Within RPBE, ordered Sn0.375Ge0.625 [Cm] (+4.5% shear, axes [010] and [100]) is found to have a N(E) within ~0.2 eV of EF of 0.138 states/eV per atom, an E_strained − E_unstrained of 4.559 meV atom⁻¹ and a shear component of the stress tensor of 1.046 GPa.
Within DFT-LDA, CoHfF6 [Fm-3m] is found to have a degree of spin polarisation around EF of -100 % and a largest atomic spin magnetic moment of 2.668 μB.
Within PET-OMat-S (machine-learned potential), Na2CaNI [P4/mmm] (+1.5% uniaxial strain parallel to [100]) is found to have a volume of 23.6 Å^3/atom.
Within DFT (PBEsol), sellaite (MgF2) ((001) in-plane biaxial strain of -1.2%) is found to have a computed bandgap of 6.97 eV. In the lab, unstrained MgF2 (P42/mnm) shows an optical gap of 11.8 eV (single crystal).